compound & space group & case & theory & remark & result \\
\hline
a Si dangling bond (backed by three N) with added H near the interface of Si3N4 on the polar faces of GaN & - & 5.1 Å into the amorphous Si3N4 from interface 2, the N face, (000-1), of GaN against Si3N4 & HSE & one site in one model; a lower structure may be missing; not checked against measurements & binding energy (positive if bound) relative to a free H atom (Fermi level at mid-gap of GaN) 4.00 eV; binding energy (positive if bound) relative to a free H atom (Fermi level at the CBM of GaN) 3.70 eV \\
SiH$_4$ adsorbed on the (110) face of molybdenum with an existing adlayer of 2.3 acac/nm² & - & 1.75 nm² cell, acac: acetylacetonate & RPBE//rev-vdW-DF2 & the same calculation in rev-vdW-DF2 missed its lab check on clean surfaces; an adsorbed state may be short-lived; it may split as it lands; the layer has a lower arrangement that the search missed & adsorption energy (negative if bound) -1.27 eV \\
reaction N2* → 2 N* on Si-terminated tetragonal WSi2(112) precovered with 14.5 Si per nm² & - & 1.24 nm² cell & harmonic transition-state theory on RPBE//rev-vdW-DF2 & the barrier may be far too high, as the path may not begin at the reactant's lowest pose; the search may have missed a lower arrangement of the layer & log10 of the backward rate constant in s⁻¹ (300 °C, per site at unit coverages) -22.0; log10 of the reaction probability per collision from the gas (300 °C) -16.8 \\
Al3Zr & I4/mmm & free-standing 3.66 nm thick (001) film, D023 structure, 25 atomic layers, both faces Al-terminated and cut 2.14 Å above the next Al/Zr layer, 300 K, current along [110] & PBEsol on rescaled r2SCAN geometries & not checked against measurements & ballistic conductance per width 21.1 G₀/nm; ballistic conductance per cross-sectional area 0.448 ×10¹⁵ S/m²; ratio to the bulk's ballistic conductance per area 1.03; ratio to the bulk's conductivity (at the same constant relaxation time) 0.950 \\
M-phase (P21/c) ZrO$_2$ ($\bar{1}$11) film with 6 layers of metal ions and vacuum on both sides & - & bare, doped with 2 Ga for Zr and 1 O vacancy per 44 Å² cell, dopants in the outermost cation layer & r2SCAN on r2SCAN+rVV10 geometries & not checked against measurements & solution energy (taking up β-Ga2O3 and giving off monoclinic ZrO2) 0.577 eV per Ga; change on doping in the vacuum-level step (face near the dopants minus far face) 0.27 eV \\
elementary step AlH$_2$* → AlH* + H* on the Al/Cu-terminated η2-CuAl(001) surface, with cell axes ordered b < c < a & - & - & rev-vdW-DF2 & this method missed its lab check & activation barrier from the adsorbed reactant 0.51 eV \\
reaction CoCp(CO)2* → Co(CO)2* + (Cp)* on Co/Si-terminated CoSi(100) precovered with 6.4 Cl per nm² & - & 1.56 nm² cell & rev-vdW-DF2 & this method missed its lab check on clean surfaces' barriers; the surface itself rearranges; the layer rearranges into a higher form than its reference, and a lower one may exist; any barrier to entering the layer is left out; DFT didn't follow the whole path & energy of the transition state relative to the gas-phase reactant 0.25 eV \\
c-BN & - & copper atom occupying a boron lattice site, spin magnetic moments of 2 and 1 μB in charge states 0 and -1, respectively, metastable in charge state 0 & HISS & the carrier changes its orbital on the way; such barriers missed their lab check, and real ones can be far lower & Marcus capture barrier (hole capture at charge -1) 1.55 eV \\
diamond cubic Si & Fd-3m & Au on Si's site next to interstitial Mn, charge -1, spin 5/2, about C3v symmetry, nucleus: Si with 4 Si at 2.32 to 2.36 Å, 4.82 Å from the atom with the most spin, mean of 3 alike & PBEsol on HSE06 geometries & not a gapped ground state in this method; sensitive to the k-mesh & net spin on the atom (in its Voronoi cell) 0.050 electrons \\
Co(CH$_2$CHCH$_2$)* → Co(CH$_2$CHCH)* + H* on Co/Si-terminated CoSi$_2$(110) & - & - & r2SCAN+rVV10//rev-vdW-DF2 & the same calculation in rev-vdW-DF2 missed its lab check; the surface itself rearranges & activation barrier from the adsorbed reactant 0.68 eV \\
InGaZnO$_4$ in the amorphous state & - & Zn atom (bonded to 4 O; 3.08 Å from the defect) at interstitial H (charge +1; as a hydroxyl; nearest metals In at 2.5 Å, Zn at 2.5 Å, Zn at 2.5 Å, Ga at 2.8 Å and Zn at 3.1 Å) & HSE06 on r2SCAN geometries & such values missed their lab check; a learned potential made the glass & quadrupole coupling C_Q of ⁶⁷Zn -19.1 MHz \\
the aqueous cleavage of the In-O bond of InCl2(H2O)-OIn(OH)2(H2O) (a cluster model of In2O3) by H2O2 (keeping its O-O bond) & - & 3 further explicit waters, etchant at 1 mol/L, an alternative to the lowest path found, a path on which the metal first binds the new group & ωB97M-V/C-PCM//B3LYP-D4 & this method missed its lab check; the metal has fewer neighbors than in many solids, so may react far more easily than its film; the metal may hold too few waters; ωB97M-V's barriers on metals are below measured ones; forms with a further bridge, which can be much lower, were left out & Gibbs energy barrier at 25 °C (largest rise from the reactants or any minimum reached first) 41.8 kJ/mol \\
Ga-Zn-O in the amorphous phase (Ga:Zn at. ratio 5:1) & - & O atom (bonded to 3 Ga; 3.37 Å from the defect) at an O vacancy (charge +2; the missing O was bonded to 2 Ga and 1 Zn; nearest metals Ga at 2.0 Å, Ga at 2.1 Å, Zn at 2.5 Å, Ga at 3.6 Å and Zn at 3.7 Å) & LAK on r2SCAN geometries & such values missed their lab check; a learned potential made the glass & quadrupole coupling C_Q of ¹⁷O 4.93 MHz \\
α-cristobalite SiO$_2$(101) slab with single (Q3) silanols at a coverage of 4.9 nm⁻² & - & C atom (in C12H14Y; bonded to 3 H and C; one of 2 alike) of the adsorbed product of the step O-H* + Y(MeCp)3 → O-Y(MeCp)2* + MeCpH, coverage 0.61 per nm² & PBEsol ΔSCF on r2SCAN+rVV10 geometries & not checked against measurements; the product may have lower forms & core-level C 1s binding-energy shift (relative to C bonded to 3 H and C in gaseous Y(MeCp)3) -0.58 eV \\
monocation [Pb(C$_4$H$_5$O$_6$)(H$_2$O)$_4$]⁺ in water solution & - & roughly square pyramidal, singlet, ligand bound by 1 carboxyl O, protonated at alcohol O ×2 and carboxyl O; ligand, in any protonation state: L-tartrate & ωB97M-V/SMD//B3LYP-D4 with no outer waters & - & Wiberg bond order from Pb to the ligand's carboxyl O 0.28; lowest Wiberg bond order from Pb to water 0.18; highest Wiberg bond order from Pb to water 0.24 \\
free-standing (101) slab of tetragonal (P42/nmc) ZrO$_2$ with 6 cation layers & - & indexed on a 3.6 × 3.6 × 5.2 Å cell, with 2 H2O taken up on each face, doped with 1 La for Zr and 1 interstitial H per 45 Å² cell, dopants in the outermost cation layer & r2SCAN+rVV10 & not checked against measurements; includes a lasting rearrangement of the host; sensitive to the arrangement of H; the k-mesh can miss a band edge & ionisation energy (face near the dopants) 6.37 eV; ionisation energy (far face) 6.89 eV; electron affinity (face near the dopants) 1.77 eV; electron affinity (far face) 2.29 eV; theoretical band gap (counting any surface states) 4.60 eV \\
ordered Hf$_{0.5}$Zr$_{0.5}$O$_2$ & Pc, #7 & point defect Cr$_{Hf}$, net spin 2 μB at charge 0 and 3 μB at charge -1 & DD-r2SCAN & - & mass-weighted displacement ΔQ between the charge states (0/-1) 2.49 amu^½ Å; largest displacement of an atom between the charge states (0/-1) 0.24 Å \\
HCO/Si-covered δ-Ni$_2$Si(100) (b < a < c, Ni-terminated, 15.3 Si/nm²) & - & 1.05 nm² cell & r2SCAN+rVV10//rev-vdW-DF2 & the same calculation in rev-vdW-DF2 missed its lab check on clean surfaces & formation energy (against CH4(g), H2O(g) and H2(g)) 1.07 eV; change in adsorption energy from the clean surface (positive if weaker) -0.44 eV \\
Ga-Zn-O in the amorphous phase (Ga:Zn at. ratio 1:5) & - & Ga atom (bonded to 4 O; 3.88 Å from the defect) at an O vacancy holding one H (charge -1; as H on metal; the missing O was bonded to 4 Zn; nearest metals Zn at 1.6 Å, Zn at 1.7 Å, Zn at 1.7 Å, Zn at 2.2 Å and Zn at 3.5 Å) & HSE06 on r2SCAN geometries & such values missed their lab check; a learned potential made the glass; metals trap two of the electrons, and in HSE06 such forms are almost never as stable as charge +1 & quadrupole coupling C_Q of ⁷¹Ga 29.6 MHz \\
RuF5 adsorbed on Ru(0001) precovered with 7.9 CO per nm² & - & 1.02 nm² cell & optB88-vdW//rev-vdW-DF2 & the same calculation in rev-vdW-DF2 missed its lab check on clean surfaces & adsorption energy (negative if bound) -3.53 eV; change in adsorption energy from the clean surface (positive if weaker) 0.98 eV \\
HfSiO$_4$ film on the Si(001) substrate & - & Si dangling bond (backed by two Si and one O) (charge +1; 1.1 Å into the Si from the interface; nearest its centre are Si at 0.0 Å, O at 1.6 Å and Si at 2.3 Å) in a stack & PBEsol on HSE06 geometries & atoms' shifts narrowly missed their lab check; one small model of the interface & initial-state Si 2p binding-energy shift caused by the defect (one atom 0.0 Å from the defect's centre) 1.26 eV; initial-state O 1s binding-energy shift caused by the defect (one atom 1.6 Å from the defect's centre) 0.53 eV; initial-state Si 2p binding-energy shift caused by the defect (mean over 2 atoms 2.3 Å from the defect's centre) 0.63 eV; initial-state Si 2p binding-energy shift caused by the defect (one atom 3.1 Å from the defect's centre) 0.30 eV; initial-state Si 2p binding-energy shift caused by the defect (one atom 3.2 Å from the defect's centre) 0.51 eV; initial-state Si 2p binding-energy shift caused by the defect (one atom 3.3 Å from the defect's centre) 0.46 eV \\
initially clean Rh(100) after adsorption of 0.9 S atoms per nm² & - & 1.15 nm² cell & r2SCAN+rVV10 & its electronic state is in doubt; this method missed its lab check on level shifts & work function 5.24 eV; change in work function from the unmodified surface 0.04 eV \\
amorphous Al2O3 on amorphous InGaZn4O7 & - & Al atom (bonded to 5 O at 1.82 to 1.92 Å; 4.6 Å from the defect's centre; 2.2 Å into the amorphous Al2O3 from the interface) at an O vacancy with added H (charge +3; 2.6 Å into the amorphous Al2O3 from the interface) in a stack & HSE06 ΔSCF & atoms' shifts narrowly missed their lab check; one small model of the interface; includes a wider rearrangement of the stack; atoms move off their sites; the passivant doesn't stay bonded at the defect; the frozen core made Al's shifts 12% off in test molecules & core-level Al 2p binding-energy shift (relative to the same atom without the defect) 1.02 eV \\
monoclinic HfO$_2$ & - & S$_{O}$-Sc$_{Hf}$ complex, charge 0, spin 1/2, on the O site with 3 Hf at a mean 2.08 Å, about C1 symmetry, nucleus: Sc with 6 O at 2.06 to 2.39 Å and 1 S at 2.41 Å, part of the defect, 2.41 Å from the atom with the most spin & r2SCAN on HSE06 geometries & not checked against measurements; this charge is never the stable one & quadrupole coupling eQVzz/h of ⁴⁵Sc 20.2 MHz \\